DFT results

compound  space group  theory  lowest optical phonon frequency at Γ (imaginary shown as negative) [1/cm]
Zn₆S₃Se₂Te  P3m1, #156  r²SCAN  32.56